Boltzmann equation in PET-MAD, on a structure that the potential relaxed and DFT didn't predicts that ordered Zr0.5Ti0.5Cl2 in Pmmn (temperature: 300) has a mean lattice thermal conductivity at 300 K by the Boltzmann equation in a learned potential of 13.84 W/(m K), a mean lattice thermal conductivity with one isotope of each element at 300 K by the Boltzmann equation in a learned potential of 14.43 W/(m K), a mean width of the phonons, as a share of their frequency, at 300 K by the Boltzmann equation in a learned potential of 1.0 %, a share of the lattice thermal conductivity that is tunnelling between modes at 300 K by the Boltzmann equation in a learned potential of 0.0 %, a share of the heat-carrying phonons' scattering that is by four-phonon collisions at 300 K by the Boltzmann equation in a learned potential of 6 % and a free path beyond which half of the heat is carried at 300 K by the Boltzmann equation in a learned potential of 67.4 nm.
DFT-r2SCAN predicts that LiYRh4 in P63mc has a calculated band gap of 0.00 eV.
DFT-r2SCAN predicts that PaGeS in P4/nmm has a formation energy of -1.29 eV per atom.
r2SCAN+rVV10 predicts that K4AgPbBi2 in Pma2 has a net magnetic moment of 0.00 μB per atom.